monoclinic cesium chromium sulfide Cs$_2$Cr$_3$S$_4$ (space group Cm, monoclinic); r2SCAN+rVV10 (remark: the magnetic order is undecided); lead of parallel spins over the best other order: -191 meV per magnetic atom
NaLaS4 (space group P4/nbm); r2SCAN; formation energy: -1.4 eV per atom
tetragonal cesium cadmium manganese sulfide Cs$_2$CdMn$_2$S$_4$ (space group P4$_2$/nnm, tetragonal); HSE06; theoretical band gap: 3.5 eV
cubic copper beryllium phosphide CuBeP (space group F$\bar{4}$3m, cubic); PBE; formation energy: -0.1 eV per atom
MnV4O5 (space group R-3m); r2SCAN+U; magnetic moment: 0.0 μB per atom
Ce3N4 (space group R-3m); r2SCAN; density: 7.36 g/cm³; energy above competing phases: -96 meV/atom; cohesive energy: 6.02 eV/atom
CdGa2SiN4 (space group I-4); HSEsol; magnetic moment: 0.0 μB per atom
tetragonal intermetallic Na$_3$Sn$_5$ (space group I4/mmm, tetragonal); r2SCAN; density: 5.32 g/cm³; cohesive energy: 2.57 eV/atom; states at Fermi level: 0.43 per eV per atom
orthorhombic intermetallic Fe$_5$Co$_3$ (space group Cmmm, orthorhombic); r2SCAN; density: 8.29 g/cm³; energy above competing phases: 0 meV/atom; cohesive energy: 4.87 eV/atom; states at Fermi level: 0.27 per eV per atom
PbLaO2Cl (space group P4/nmm); r2SCANh; volume: 20 Å³ per atom
monoclinic Na$_2$S$_4$O$_6$·2H$_2$O (space group C2, monoclinic); r2SCAN+rVV10; magnetic moment: 0.0 μB per atom
monoclinic copper iron vanadium oxide CuFeVO$_5$ (space group C2/c, monoclinic); r2SCAN; magnetic moment: 0.0 μB per atom